First-principles data

According to HSE06@PBE, a sheet of KI (on the lattice of TlI) has an electron affinity of 1.50 eV. At the GGA-PBEsol level, a free-standing 2D crystal of Bi1 Sb1 Se3 (+2% biaxial strain in its plane) shows an electron affinity of 5.30 eV.